Task: estimate the rev-vdW-DF2 result for the band of the antisymmetric Hf-Cl stretch of Cl bonded to Hf (one mode per cell) at the reacting site after the step Ta-O-H* + HfCl4 → Ta-O-HfCl3* + HCl (earlier: TaCl5 binds at O-H and loses Cl as HCl, then H2O replaces the grafted group's Cl with OH, releasing HCl (four times)) on OH-terminated α-cristobalite SiO<sub>2</sub>(101) with 4.9 single Si-OH groups per nm² (1.6 nm² cell) (remark: not checked against measurements; the product may have lower forms; less sure, as it couples to atoms that were held).
Answer: infrared intensity (per cell, field normal to the surface) 3.5 km/mol